First-principles data

When MgSiPSb (I2_12_12_1, #24) is calculated with r2SCAN meta-GGA, the lowest optical phonon frequency at Γ (imaginary shown as negative) is 87.43 cm⁻¹.